Calculated properties

crystal	space group	case	method	remark	result
tetragonal Al₃Mo₂	I4/mmm	-	HSE	-	density of states within about 0.2 eV of the Fermi level 0.306 states/eV per atom
rhombohedral Ca₆Ba	R3̄	-	HSE	-	density of states within about 0.2 eV of the Fermi level 1.161 states/eV per atom
tetragonal AlCo₄Ni₃	P4/mmm	with the lattice vectors of Ti₃Co₄Al	GGA-PBEsol	-	density of states within about 0.2 eV of the Fermi level 1.813 states/eV per atom; spin polarisation near the Fermi level -76.99 %; largest spin moment on one atom 1.528 μB
A15 CoV₃	-	-	HISS	-	density of states within about 0.2 eV of the Fermi level 0.256 states/eV per atom
trigonal Cu₂MgBaP₂	P3̄m1	-3% (101̄0) biaxial strain	r²SCAN	-	density of states within about 0.2 eV of the Fermi level 0.070 states/eV per atom; energy relative to the unstrained cell 15.77 meV/atom; mean in-plane stress, positive in tension -4.432 GPa
rhombohedral Ga₂Co₃Ge₂	R3̄m	-	SOGGA	-	density of states within about 0.2 eV of the Fermi level 0.296 states/eV per atom
cubic RuTi₃	Fm3̄m	10 GPa	AM05	-	density of states within about 0.2 eV of the Fermi level 1.642 states/eV per atom; mean Fermi velocity 3.335 10⁵ m/s; largest spin moment on one atom 0.000 μB
tetragonal PtCo₄Mn₃	P4̄m2	-	GGA-PBEsol	doubtful	density of states within about 0.2 eV of the Fermi level 1.050 states/eV per atom; spin polarisation near the Fermi level -41.51 %; largest spin moment on one atom 2.765 μB